Calculated properties

LaLuCu2O6 (R32) was studied in WC (remark: doubtful: it includes the strain energy of another functional's geometry), where its formation energy per atom equals -2.17 eV per atom.
Within SevenNet-0 (machine-learned potential), Co1 Fe2 Ge1 (No. 216) is found to have a formation energy per atom of -0.19 eV per atom.
Al2 Fe1 La1 O6 (No. 123) was studied in AM05 (remark: not the ground state; doubtful: it includes the strain energy of another functional's geometry), where its formation energy per atom equals -2.50 eV per atom.
Within PET-OMat-S (machine-learned potential), ordered Sn0.2Ge0.8Se (No. 71) is found to have a formation energy per atom of -0.24 eV per atom.
Cu1 Ir1 Ti6 (No. 200) was studied in DFT-PBEsol, where its formation energy per atom equals -0.32 eV per atom.
Ga1 Sn4 Sr2 Zn3 (No. 115) was studied in DFT (r2SCAN), where its formation energy per atom equals -0.38 eV per atom.
Al5 Cu2 Ni2 Rh1 (No. 99) was studied in DFT-PBEsol, where its formation energy per atom equals -0.57 eV per atom.
Within vdW-DF2, Al5 Fe1 Pd1 Sr1 (No. 44) (remark: doubtful: it includes the strain energy of another functional's geometry) is found to have a formation energy per atom of -0.45 eV per atom.
Within PET-OMat-S (machine-learned potential), LiBaYICl5 (P1) is found to have a formation energy per atom of -2.32 eV per atom.
Within r2SCAN+rVV10, Ge1 P1 S1 (No. 12) is found to have a formation energy per atom of 0.03 eV per atom.
Al2 Ga1 In3 P1 Sb5 (No. 8) was studied in PET-MAD-S 1.6 (machine-learned potential), where its formation energy per atom equals -0.26 eV per atom.
Within rev-vdW-DF2, C4 Zr5 (No. 166) (remark: doubtful: it includes the strain energy of another functional's geometry) is found to have a formation energy per atom of -0.89 eV per atom.